Calculated properties

Within NEVPT2, GaSc3O6 (space group R-3) is found to have a position of the Cr³⁺ ⁴T_2 absorption band of 2.199 eV and a Cr(III) ⁴T1(F) vertical excitation energy of 3.23 eV. Within NEVPT2, perovskite InBiO3 (space group Pna21) is found to have a position of the Cr³⁺ ⁴T_2 absorption band of 1.88 eV and a Cr(III) ⁴T1(F) vertical excitation energy of 2.86 eV. Within NEVPT2, wolframite-type NbScO4 is found to have a position of the Cr³⁺ ⁴T_2 absorption band of 1.805 eV and a Cr(III) ⁴T1(F) vertical excitation energy of 2.82 eV. Within NEVPT2, orthorhombic perovskite ScYO3 is found to have a position of the Cr³⁺ ⁴T_2 absorption band of 2.104 eV and a Cr(III) ⁴T1(F) vertical excitation energy of 3.13 eV.